First-principles data

compound & system & theory & remark & result \\
\hline
gas-phase DEA channel Cr(CO)$_{5}$(PF$_{3}$) + e⁻ → Cr(CO)$_{4}$(PF$_{3}$)⁻ + CO & - & ωB97M-V//ωB97X-D3(BJ) & not checked against measurements & thermodynamic energy threshold E$_{thr}$ at 0 K -0.45 eV \\
a-In–Ga–Zn–O with cation ratio In:Ga:Zn = 5:1:3 & O atom (bonded to 1 In and 2 Ga; 1.82 Å from the defect) at interstitial H (charge -1; as a hydroxyl; nearest metals Zn at 2.6 Å, In at 2.6 Å, Ga at 2.6 Å, Zn at 2.6 Å and Ga at 2.7 Å) & HSE06 on r²SCAN geometries & such values missed their lab check; a learned potential made the glass; it may ionize in a larger cell; metals trap two of the electrons, and in HSE06 such forms are almost never as stable as charge +1; includes a lasting rearrangement of the glass & ¹⁷O quadrupole coupling C_Q (eQV_zz/h) 5.02 MHz \\
3C-GaP & substitutional Ni on the Ga site (NiGa), spin-polarized, total moment 2 μB at charge state -1 and 1 μB at charge state -2 & HISS & such values missed their lab check & luminescence band width at 0 K for capture of an electron by the defect with charge -1 0.14 eV; 0 K emission peak width (FWHM) for capture of a VBM hole by the -2 charge state 0.16 eV \\
bare Rh(111) & band of the C-C stretch of CH bonded to two C and Rh (mixed with the skeletal bend at Rh bonded to two C and 9 Rh; the 2nd highest in wavenumber of 3 such; one mode per cell) at the reacting site after the step RuCp2 → Ru(C5H5)* + C5H5*, 1.0 nm² cell & PBEsol & not checked against measurements; the product may have lower forms & infrared band strength per cell for out-of-plane polarisation 0.4 km/mol \\